Calculated properties

* exchange reaction HfH₃F(g) + BH₃(g) → HfH₄(g) + BH₂F(g): collision-limit rate theory on PW6B95-D3(BJ)//ωB97X-D3(BJ) (remark: not checked against measurements; no saddle was found, and the real rate may be far lower; the pair may be trapped as a complex) log10 of an upper limit on the rate constant (cm³ molecule⁻¹ s⁻¹) at 100 °C in the high-pressure limit -23.4, log10 of an upper limit on the rate constant (cm³ molecule⁻¹ s⁻¹) at 200 °C in the high-pressure limit -20.4, log10 of an upper limit on the rate constant (cm³ molecule⁻¹ s⁻¹) at 300 °C in the high-pressure limit -18.4, log10 of an upper limit on the rate constant (cm³ molecule⁻¹ s⁻¹) at 400 °C in the high-pressure limit -17.1
* β-PbF₂(111) surface, ligand transfer F* + SiHCl(CH3)2 → Cl* + SiHF(CH3)2, which hands Cl to a top Pb atom (originally bonded to 7 F), 1.35 nm² surface cell: HSE06-D3(BJ)//r2SCAN+rVV10 (remark: not checked against measurements; may include a rearrangement of the surface; other bonds change too) ΔE_rxn (separated reactants → separated products) -0.56 eV, desorption energy of the gaseous reaction product 0.63 eV
* Si vacancy plus 4 H atoms near the interface of HfO₂ on an Si(001) substrate, 3.1 Å inside the Si from interface 1, where its top (001) surface meets HfO₂: hybrid DFT (HSE06) (remark: one site in one model; its depth differs with its charge; this method missed its lab check) isotropic 29Si hyperfine parameter at the most spin-polarized atom in charge state +1 -271.6 MHz
* amorphous In-Ga oxide (In:Ga = 1:2), O atom (bonded to 2 In and 2 Ga; 3.16 Å from the defect) at an O vacancy holding one H (charge -1; as H on metal; the missing O was bonded to 2 In and 1 Ga; nearest metals In at 1.6 Å, Ga at 1.8 Å, In at 2.5 Å, Ga at 3.1 Å and Ga at 3.3 Å): DFT (r2SCAN) (remark: such values missed their lab check; a learned potential made the glass; metals trap two of the electrons, and in HSE06 such forms are almost never as stable as charge +1) ¹⁷O quadrupole coupling constant (C_Q) 2.42 MHz, asymmetry parameter of the nuclear quadrupole interaction 0.66